{"compound": "the product complex of the gas-phase ligand exchange Rh(CH2CHCH2)3 + SiCl4 → Rh(CH2CHCH2)2Cl + SiCl3CH2CHCH2", "system": "singlet", "method": "ωB97X-D3(BJ)", "r(Si–C) for the bond made in the reaction [angstrom]": 1.85, "MBO of the Si–C bond that forms in the reaction": 1.11}